a 5-atom In cluster on Mo(110), unreacted with the surface
functional: RPBE
remark: the same calculation in r2SCAN+rVV10 missed its lab check; a larger cell may hold a lower, longer shape
energy of the heaped or upright form less the flat-lying form: 0.69 eV

isolated neutral Si–V atom pair, lowest electronic state found, relative to the separated-atom limit
functional: scalar-relativistic LDA
remark: not checked against measurements
interatomic potential at 0.45 Å: 932.2 eV
interatomic potential at 0.5 Å: 691.2 eV
interatomic potential at 0.6 Å: 409.1 eV
interatomic potential at 0.7 Å: 261.4 eV
interatomic potential at 0.8 Å: 169.2 eV
interatomic potential at 0.9 Å: 104.4 eV

monoclinic hafnium(IV) oxide (P2₁/c), Ti at an interstitial site, charge -1, spin 1/2, about C1 symmetry, nucleus: Ti with 6 O at 2.05 to 2.64 Å and 3 Hf at 2.51 to 2.79 Å, part of the defect and with the most spin
functional: HSE06
remark: transition-metal guests' couplings missed their lab check; much of the isotropic part may be the PAW potential's error; the orbital term is left out, and may be large
⁴⁷Ti isotropic hyperfine coupling constant: -16.4 MHz

SiO₂-covered 4H-SiC(112̄0), O atom (bonded to 2 Si at 1.63 to 1.64 Å with an angle of 125°; 2.8 Å from the defect's centre; 0.6 Å into the amorphous SiO2 from the interface) at a C dangling bond (backed by three Si) with added F (charge 0; 0.2 Å into the 4H-SiC from the interface) in a stack
functional: r2SCAN ΔSCF on HSE06 geometries
remark: atoms' shifts narrowly missed their lab check; one small model of the interface
O 1s BE shift vs. the same atom without the defect: -0.20 eV

amorphous In-Ga-Zn oxide (In:Ga:Zn = 1:3:6), O atom (bonded to 1 Ga and 2 Zn; 3.31 Å from the defect) at interstitial H (charge -1; as H on metal; nearest metals Ga at 1.6 Å, Zn at 2.1 Å, In at 2.7 Å, Zn at 3.2 Å and Ga at 3.3 Å)
functional: r2SCAN
remark: not checked against measurements; a learned potential made the glass; usually not the lowest form at this charge; includes a lasting rearrangement of the glass; without the cell's charged background, about 0.2 eV higher per unit of positive charge; with the core hole its sign may differ
initial-state chemical shift of the O 1s binding energy from its mean in the defect-free film: -0.39 eV
O 1s binding energy shift in the initial-state approximation, relative to the same atom without the defect: -0.12 eV

gas-phase GeF₄(NH₃) fragmentation yielding GeF₄ and NH₃
functional: r2SCAN-D4//ωB97X-D3(BJ)
remark: not checked against measurements
bond strength (BDE, 0 K): 0.78 eV

beta-carborundum, pair made of O replacing C and a Si monovacancy, 3C polytype, charge 0, spin 1, about C3v symmetry, nucleus: Si with 4 C at 1.88 to 1.89 Å, 4.66 Å from the atom with the most spin, mean of 6 alike
functional: DD-PBE0 on HSE06 geometries
remark: the isotropic part lacks core polarization
²⁹Si a_iso: -1.68 MHz
²⁹Si dipolar hyperfine coupling T (A∥ = a_iso + 2T): -0.45 MHz

substrate-free Hf₀.₅Zr₀.₅O₂ film 8 cation layers thick, cut parallel to the (1̄01) plane of the monoclinic P21/c crystal, strained -1.5% along both in-plane axes, Hf and Zr on alternating atomic planes, nothing adsorbed
functional: r2SCAN+rVV10
remark: not checked against measurements; the k-mesh can miss a band edge
mean electron affinity χ of the two faces, referenced to the bulk conduction band minimum: 2.67 eV

aluminium nitride, O at an interstitial site, charge -1, spin 1/2, about Cs symmetry, nucleus: Al with 5 N at 1.92 to 2.05 Å, 2.05 Å from the atom with the most spin
functional: PBEsol on HSE06 geometries
remark: this charge is never the stable one
²⁷Al nuclear quadrupole coupling constant (NQCC): 1.53 MHz
Voronoi atomic spin population ρ: 0.020 electrons

rearranged model of OH-containing a-InGaZnO₄ with HCl adsorbed at an areal density of 6.9 nm⁻², lateral cell area of 1.16 nm²
functional: r2SCAN+rVV10
remark: a rebuilt layer, which a real surface needn't reach; one patch of a glass that a learned potential made
E_HOMO of the slab's top half (vs. vacuum level): -7.91 eV
lowest empty level of the top half of the slab, measured from vacuum: -5.31 eV

zinc-blende BP (F-43m), Co on B's site, charge +1, 1 unpaired electron
functional: r2SCAN + T-matrix
remark: not checked against measurements; leaves out scattering by the defect's spin or reorientation; rough, as its spin state depends on the k-points
phonon frequency at the scattering resonance: 3.2 THz

monolayer MoS₂, one impact of a neutral 15 eV Ar atom, incident along the normal, aimed at a point 0.1 Å from the highest Mo atom, on a line that passes 1.77 Å from S at the top and 1.80 Å from S at the top, slab at 0 K, depths below the host's highest atom, negative above it
functional: r2SCAN molecular dynamics
remark: one trajectory, not a mean
instantaneous separation r between the projectile and its nearest neighbour at 1.3 fs: 3.73 Å
instantaneous separation r between the projectile and its nearest neighbour at 8.9 fs: 3.18 Å
instantaneous separation r between the projectile and its nearest neighbour at 16.7 fs: 2.67 Å
instantaneous separation r between the projectile and its nearest neighbour at 25.1 fs: 2.28 Å
instantaneous separation r between the projectile and its nearest neighbour at 31.5 fs: 2.16 Å
instantaneous separation r between the projectile and its nearest neighbour at 43.4 fs: 2.28 Å

the aqueous cleavage of the Si-N bond of Si(OH)3-NHSi(OH)3 (a cluster model of silicon nitride) by water (helped by H3PO4), 3 further explicit waters, etchant at 1 mol/L, associative path
functional: ωB97M-V/C-PCM//B3LYP-D4
remark: this method missed its lab check; ωB97M-V's Si-N barriers are far below those from measured etch rates
free energy of activation ΔG_act (25 °C, max. rise from reactants or any prior minimum): 54.0 kJ mol⁻¹
log10(k_Eyring/s⁻¹) per bond at 25 °C with 1 mol/L etchant: 3.3

amorphous Al2O3 on amorphous InGa3Zn2O8, O vacancy with added 2 H (charge +2; 0.9 Å into the amorphous InGa3Zn2O8 from the interface; nearest its centre are H at 1.0 Å, H at 1.4 Å and O at 2.0 Å) in a stack
functional: PBEsol on HSE06 geometries
remark: atoms' shifts narrowly missed their lab check; one small model of the interface; includes a wider rearrangement of the stack
defect-induced O 1s core-level binding energy shift (initial-state approximation, single atom at 3.3 Å from the defect centre, lower-valued of 2 groups there): 0.22 eV
initial-state ΔBE(O 1s) due to the defect (single atom, higher ΔBE of 2 site types 3.3 Å from defect center): 0.76 eV
initial-state contribution to the defect-induced Zn 2p binding-energy shift of an atom 3.4 Å from the defect's center: 0.59 eV
initial-state contribution to the defect-induced Al 2p binding-energy shift of an atom 3.5 Å from the defect's center: 0.36 eV
initial-state contribution to the defect-induced O 1s binding-energy shift of an atom 3.5 Å from the defect's center: 0.54 eV
initial-state contribution to the defect-induced O 1s binding-energy shift of an atom 4.0 Å from the defect's center: 0.25 eV

gas-phase BBr₂I fragmenting into BBrI and atomic bromine
functional: r2SCAN-D4//ωB97X-D3(BJ)
remark: not checked against measurements
bond strength (BDE, 0 K): 4.08 eV

Si(111), with one CH3 on each top Si atom, recoil ejection of Si(CH3) from the surface, single trajectory, recoil energy 8.971 eV, whole Si(CH₃) group kicked along the outward surface normal, 3 Si–Si bonds to the surface, group's Si atom 2.30 Å below the topmost atom, 1.15 nm² cell, 0 K
functional: r2SCAN molecular dynamics
force pulling the Si(CH₃) fragment back toward the surface at 120.76 fs: 0.11 eV/Å
force pulling the Si(CH₃) fragment back toward the surface at 152.26 fs: 0.03 eV/Å

Ru at the Σ5 (210)[001] symmetric tilt grain boundary of Cu (fcc), boundary loaded with 1.17 solute atoms per nm²
functional: r2SCAN
remark: this method missed its lab check
E_seg at the most stable site (reference: most stable site in bulk Cu, negative = bound): -0.08 eV

the gas-phase dissociative ionization e⁻ + Mn(CO)4 → Mn(CO)3⁺ + CO + 2 e⁻
functional: B2GP-PLYP-D3(BJ)//ωB97X-D3(BJ)
remark: not checked against measurements; a ground state's spin is unsure; spin-contaminated
thermochemical threshold Eth(0 K): 8.64 eV

atomic Al adsorbed on Al/Ni-terminated NiAl(110) precovered with 3.2 I per nm², simulation cell of 0.94 nm² in the surface plane
functional: optB88-vdW//rev-vdW-DF2
remark: the same calculation in rev-vdW-DF2 missed its lab check on clean surfaces
E_f vs. bulk Al: 0.05 eV
adsorption energy relative to that on the clean surface (positive = destabilized): -0.07 eV

bare Ir(111), Cl atom (in BCl2; bonded to B) of reacted BCl3 (split into BCl2 (on Ir) and Cl (on Ir)), coverage 0.98 per nm²
functional: r2SCAN on r2SCAN+rVV10 geometries
remark: other products may be lower
ground-state q_Bader(Cl): -0.71 e
QTAIM charge of Cl in the presence of the core hole, including the hole's charge: -0.04 e
change in adsorbate Bader electron population from the ground state to the core-hole state (overestimates electron transfer): 0.71

the reaction Nb(CH3)3Cl2* + Si* → Nb(CH3)3Cl* + SiCl* on Si-terminated NbSi2(10-12)
functional: rev-vdW-DF2
remark: this method puts whole depositions too far uphill
energy change of the surface reaction, each species adsorbed on its own: -0.51 eV

C2H2 adsorbed on Rh(111) precovered with 4.0 C per nm², 1.01 nm² cell
functional: r2SCAN+rVV10//rev-vdW-DF2
remark: the same calculation in rev-vdW-DF2 missed its lab check on clean surfaces; the slab's lower magnetic state isn't used
adsorbate binding energy (negative = attractive): -2.80 eV
adsorption energy relative to that on the clean surface (positive = destabilized): 0.35 eV

TiSi2 (Fddd), free-standing 1.07 nm thick (001) film, with a the shortest axis and c the longest, 5 atomic layers, with 5.1 H atoms/nm² adsorbed in an ordered layer on the top face, 300 K, current along [1-10]
functional: PBEsol on rescaled r2SCAN geometries
remark: not checked against measurements; for the clean film: functionals differ widely on its moments
fraction of the adsorbate-free film's ballistic conductance along the same lattice direction: 0.915

Si0.5Ge0.5(100), with OH on each dimer's Si and H on its Ge, on alternate sides of the row, surface O atom (bonded to H and Si, and to In of the adsorbate; level with the adsorbate-free surface's top heavy atom) beside reacted InMe3 (split into C2H6In (on Ge and O) and CH3 (on Si)), coverage 0.82 per nm²
functional: r2SCAN ΔSCF on r2SCAN+rVV10 geometries
remark: its lab check passed, but had no case like this; one random arrangement of the alloy; other products may be lower
O 1s binding energy (referenced to the vacuum level of the adsorbate-free surface, calibrated to one measured line): 537.37 eV

an O vacancy near the interface of amorphous HfO2 on amorphous In2O3, 0.6 Å into the amorphous In2O3 from interface 1, total charge +2, reaction: H in the O vacancy + H on a nearby anion → the vacancy + H2
functional: HSE06 + transition-state theory with a kT/h prefactor
remark: one path at one site in one model; not checked against measurements
log10 of the ZPE-corrected reverse rate constant in s⁻¹ at 125 °C: 10.5
log10 of the ZPE-corrected reverse rate constant in s⁻¹ at 400 °C: 11.7

Ni substituting for one Al atom in the outermost atomic layer of Al-terminated θ-CuAl₂(001)
functional: rev-vdW-DF2
Δz of Ni from the topmost clean-surface atoms (positive outward): -0.51 Å
Ni offset from the lattice site: 0.76 Å
shortest Ni–Al distance: 2.38 Å
shortest Ni–Cu distance: 2.50 Å
Bader net atomic charge Q(Ni): -1.64 e
Δr_max (host atoms): 0.60 Å

beta-trisilicon tetranitride, Ge replacing N, N site type: 3 × Si at mean 1.74 Å, spin polarization 0 μB at q = +3 and 1 μB at q = +2, metastable minimum used for q = +2
functional: r2SCAN + one-dimensional multiphonon theory with HSE06 coupling
remark: it has rearranged away from the named sites; one charge is never the lowest (negative U); the repulsion is overstated; such values missed their lab check badly, and real capture can be far faster
direct multiphonon hole capture cross-section at 300 K, charge state +2: 1.3e-23 cm²

Li atom dissolved interstitially in amorphous Ta₄N₅, relaxation started from the biggest holes in the network, averaged over sites
functional: PBEsol on r2SCAN geometries
remark: not checked against measurements; a learned potential made the glass; the glass settled further at some sites
solution energy referenced to bulk Li: -1.18 eV

gaseous MnI(CO)2, name: dicarbonyliodomanganese
functional: binary-encounter-Bethe (BEB) theory on Hartree-Fock orbitals with an ωB97M-V threshold
remark: not checked against measurements; Hartree-Fock's electronic state may differ from DFT's
maximum total ionisation cross section by electron impact: 13.1 Å²
electron energy at which the ionization cross section peaks: 72 eV

ScCd3 (P63/mmc), r2SCAN structure
functional: PBEsol + Boltzmann transport with a constant mean free path
remark: the same calculation in r2SCAN missed its lab check; the mean Hall coefficient's sign depends on the scattering that is assumed
low-field ordinary Hall constant at 295 K for a field applied along the a direction (positive if hole-like): -1.41 ×10⁻¹⁰ m³/C
295 K low-field ordinary Hall coefficient (B along c, electrons negative, holes positive): 6.59 ×10⁻¹⁰ m³/C
direction-averaged ordinary low-field Hall coefficient RH at 295 K (negative for electrons): 1.26 ×10⁻¹⁰ m³/C

CH₂CNH adsorbed on HfN(100) exposing both Hf and N atoms
functional: detailed balance with unit sticking on RPBE//rev-vdW-DF2
remark: the same calculation in rev-vdW-DF2 missed its lab check on binding energies
desorption rate constant at 200 °C, log10(k/s⁻¹): -0.2
desorption rate constant at 300 °C, log10(k/s⁻¹): 3.0
desorption rate constant at 400 °C, log10(k/s⁻¹): 5.2

process SnCl₃(NiPr₂)(g) + e⁻ → SnCl₂(NiPr₂)(g) + Cl⁺(g) + 2e⁻
functional: PBE0-D3(BJ)//ωB97X-D3(BJ)
remark: not checked against measurements
thermochemical threshold Eth(0 K): 16.19 eV